Calculated properties

1. gaseous Cr(CO)4(PMe3), name: tetracarbonyl(trimethylphosphine)chromium: ωB97M-V//ωB97X-D3(BJ) change in the anion's energy on relaxing from the neutral's geometry -0.23 eV
2. gaseous GeCl2(CO), name: carbonyldichlorogermanium: ωB97M-V//ωB97X-D3(BJ) change in the anion's energy on relaxing from the neutral's geometry (the anion is in loosely held pieces) -0.86 eV